DFT results

PET-MAD-S 1.6 (machine-learned potential) gives Cd2 Pb2 S3 Te1 [Cm] a shear modulus (Hill average) of 17.48 GPa, a Young's modulus (Hill average) of 46.24 GPa, a Poisson's ratio (Hill average) of 0.322, a longitudinal speed of sound in a polycrystal of 3.118 km/s, a transverse speed of sound in a polycrystal of 1.597 km/s and an elastic Debye temperature of 179.5 K. EAM (force field) gives Ag2 Co1 Cu1 [P4/mmm] a shear modulus (Hill average) of 43.17 GPa, a Young's modulus (Hill average) of 117.0 GPa, an elastic constant C11 of 206.4 GPa, an elastic constant C12 of 81.14 GPa, an elastic constant C13 of 120.3 GPa and an elastic constant C33 of 158.3 GPa. MACE-MPA-0 (machine-learned potential) gives RbCuSeTe2 [C2/c] (remark: doubtful: the cell is unstable against strain in DFT) a shear modulus (Hill average) of 6.97 GPa, a Young's modulus (Hill average) of 19.31 GPa, a Poisson's ratio (Hill average) of 0.386, a longitudinal speed of sound in a polycrystal of 2.704 km/s, a transverse speed of sound in a polycrystal of 1.165 km/s and an elastic Debye temperature of 124.4 K. MACE-MPA-0 (machine-learned potential) predicts that Ca2 S3 Sn1 [P$\bar{3}$m1] has a shear modulus (Hill average) of 33.24 GPa, a Young's modulus (Hill average) of 83.48 GPa, an elastic constant C11 of 96.46 GPa, an elastic constant C12 of 31.08 GPa, an elastic constant C13 of 40.25 GPa and an elastic constant C33 of 96.85 GPa. PET-OMat-S (machine-learned potential) gives Nb2MoZn [P4/mmm] a shear modulus (Hill average) of 59.09 GPa, a Young's modulus (Hill average) of 158.2 GPa, an elastic constant C11 of 263.8 GPa, an elastic constant C12 of 126.4 GPa, an elastic constant C13 of 120.0 GPa and an elastic constant C33 of 217.4 GPa. DFT (LDA) gives GeBiTe3 [P-31m] a shear modulus (Hill average) of 15.21 GPa, a Young's modulus (Hill average) of 38.75 GPa, an elastic constant C11 of 65.72 GPa, an elastic constant C12 of 22.20 GPa, an elastic constant C13 of 17.57 GPa and an elastic constant C33 of 30.57 GPa. DFT (PBEsol) predicts that Cd1 P1 Rb1 [P$\bar{6}$m2] has a shear modulus (Hill average) of 19.70 GPa, a Young's modulus (Hill average) of 49.15 GPa, an elastic constant C11 of 92.60 GPa, an elastic constant C12 of 36.50 GPa and an elastic constant C13 of 7.53 GPa. PET-OMat-S (machine-learned potential) gives Ag2 Au3 In1 [P$\bar{6}$m2] a shear modulus (Hill average) of 17.97 GPa, a Young's modulus (Hill average) of 50.60 GPa, an elastic constant C11 of 101.4 GPa, an elastic constant C12 of 81.93 GPa, an elastic constant C13 of 80.92 GPa and an elastic constant C33 of 139.8 GPa. HISS predicts that Ta1 Ti5 [P$\bar{6}$2m] (remark: doubtful: the cell is unstable against strain in DFT) has a shear modulus (Hill average) of 50.65 GPa, a Young's modulus (Hill average) of 136.3 GPa, an elastic constant C11 of 209.8 GPa, an elastic constant C12 of 151.2 GPa, an elastic constant C13 of 75.39 GPa and an elastic constant C33 of 302.1 GPa. MACE-MPA-0 (machine-learned potential) predicts that Re2 S2 Se1 Te1 [Imm2] has a shear modulus (Hill average) of 41.64 GPa, a Young's modulus (Hill average) of 107.2 GPa, a highest zone-centre vibration of the computed cell of 434.6 cm⁻¹, an energy of mixing from ReSTe and ReSSe in the F-43m structure of 5.563 meV/atom, a Poisson's ratio (Hill average) of 0.288 and a longitudinal speed of sound in a polycrystal of 4.021 km/s. SevenNet-0 (machine-learned potential) predicts that F2 O6 Sc1 Se2 Y1 [Pm] (remark: doubtful: the cell is unstable against strain in DFT) has a shear modulus (Hill average) of 22.77 GPa, a Young's modulus (Hill average) of 60.97 GPa, a Poisson's ratio (Hill average) of 0.339, a longitudinal speed of sound in a polycrystal of 5.034 km/s, a transverse speed of sound in a polycrystal of 2.484 km/s and an elastic Debye temperature of 329.7 K. PET-MAD-S 1.6 (machine-learned potential) predicts that Ge5 S2 Sn1 Te4 [Cm] has a shear modulus (Hill average) of 19.76 GPa, a Young's modulus (Hill average) of 48.30 GPa, a Poisson's ratio (Hill average) of 0.222, a longitudinal speed of sound in a polycrystal of 3.185 km/s, a transverse speed of sound in a polycrystal of 1.904 km/s and an elastic Debye temperature of 209.6 K.